Computed values

Lu$_2$CoAl$_3$ (P6$_3$/mmc, No. 194), (10$\bar{1}$0) slab, Lu$_2$Al termination above 2 Al
functional: r2SCAN
work function: 3.40 eV

LuBiO2 (R-3m), (01-12) surface, ending in O over LuBi
functional: r2SCAN
work function: 3.49 eV

Fe3S (I-4), (101) surface, ending in Fe over Fe, Fe and S
functional: r2SCAN
work function: 4.92 eV

BaAg$_2$In$_5$ (Immm, No. 71), (100) slab, BaAg$_2$In$_5$ termination above BaAg$_2$In$_5$
functional: r2SCAN
work function: 3.85 eV

MgCu$_4$Sn (F$\bar{4}$3m, No. 216), (111) slab, a half layer of Sn termination above 3 Cu
functional: r2SCAN
work function: 4.73 eV

Zn2GeAs3 (Cc), (010) surface, ending in half a plane of Zn2As2 over ZnGeAs2
functional: r2SCAN
work function: 4.40 eV

MgCrPd$_6$ (P4/mmm, No. 123), (100) slab, MgCrPd$_2$ termination above 4 Pd
functional: r2SCAN
work function: 4.46 eV

Pt2Ge3 (Pnma), (100) surface, ending in Pt over Ge, Ge and Pt
functional: r2SCAN
work function: 4.65 eV

Sc9Mg3O2 (P-3m1), (10-10) surface, ending in half a plane of Sc over ScMgO, 2 Sc and ScMg
functional: r2SCAN
work function: 3.38 eV

Nb$_2$CP (P6$_3$/mmc, No. 194), (10$\bar{1}$0) slab, P (out of Nb$_2$P) termination above 2 Nb (out of Nb$_2$P) and 2 C
functional: r2SCAN
work function: 4.34 eV

Mg$_4$RhCu (I422, No. 97), (100) slab, a half layer of RhCu termination above 2 Mg
functional: r2SCAN
work function: 3.85 eV

Er6CoTe2 (Amm2), (031) surface, ending in Er over 2 Er
functional: r2SCAN+rVV10
work function: 3.39 eV

CoZn13 (C2/m), (001) surface, ending in Zn over Zn and 2 Zn
functional: r2SCAN
work function: 4.25 eV

Ni3GeS4 (C2), (111) surface, ending in 2 Ni over Ge
functional: r2SCAN
work function: 4.69 eV

U$_3$Si$_2$C$_2$ (I4/mmm, No. 139), (001) slab, U termination above Si, U and C
functional: r2SCAN
work function: 3.30 eV

C14 HfAl$_2$ (P6$_3$/mmc, No. 194), (10$\bar{1}$0) slab, a half layer of Al termination above 2 Al and Hf$_2$Al
functional: r2SCAN
work function: 4.42 eV